With HSE06 ΔSCF on r2SCAN+rVV10 geometries, we obtain for a C atom (in C6H16O4V; bonded to H, O and 2 C; one of 2 alike) of the adsorbed product of the step O-VO(OiPr)2* + H2O → O-V(OH)2(OiPr)2* (earlier: VO(OiPr)3 binds at O-H and loses OiPr as iPrOH) on (101) surface of α-cristobalite SiO₂ with a single-silanol density of 4.9 nm⁻² (at a coverage of 0.61/nm²) (remark: not checked against measurements; the product may have lower forms) a core-level C 1s binding-energy shift (relative to C bonded to H, O and 2 C in gaseous VO(OiPr)3) of 0.08 eV.